Calculated properties

The band of the O-H stretch of weakly hydrogen-bonded OH bonded to Si (one mode per cell) at the reacting site before the step O-HfCl3* + H2 → O-HfHCl2* + HCl (earlier: HfCl4 binds at O-H and loses Cl as HCl) on hydroxylated α-cristobalite SiO2(101) (single silanols, 4.9 OH/nm²) (A_cell = 1.6 nm²) was studied in HSE06-D3(BJ), where its avg. bond length (stretching bonds) equals 0.959 Å.